bare W(110), reaction SiMe3(NHSiMe3) → C6H18NSi2* + H* (by C-H scission; SiMe3(NHSiMe3) = hexamethyldisilazane), 1.13 nm² cell / r2SCAN+rVV10 / transition-state Bader charge of the reacting W atom: 0.14 e / transition-state Bader charge of the reacting C atom: -0.99 e / transition-state Bader charge of the reacting H atom: -0.10 e
native oxide of tungsten, modeled as amorphous WO3 with 4.1 OH per nm², reaction SiMe3(NMe2) → SiMe3* + NMe2* (SiMe3(NMe2) = (dimethylamino)trimethylsilane), A = 1.46 nm² per cell / r2SCAN+rVV10 (remark: one patch of a glass that a learned potential made) / transition-state Bader charge of the reacting W atom: 3.01 e / transition-state Bader charge of the reacting O atom: -1.21 e / transition-state Bader charge of the reacting Si atom: 2.97 e / transition-state Bader charge of the reacting N atom: -1.21 e
hydroxylated α-cristobalite SiO2(101) with 4.9 single silanols per nm², reaction O-WCl4* + AlMe3 → O-WMeCl3* + AlMe2Cl (ligand swap with a co-reactant; following O-H* + WCl5 → O-WCl4* + HCl; the grafted W is bonded to one O and one OH of the surface), A = 1.63 nm² per surface cell / r2SCAN+rVV10 / transition-state Bader charge of the reacting W atom: 2.39 e / transition-state Bader charge of the reacting Cl atom: -0.74 e / transition-state Bader charge of the reacting Al atom: 2.39 e / transition-state Bader charge of the reacting C atom: -0.61 e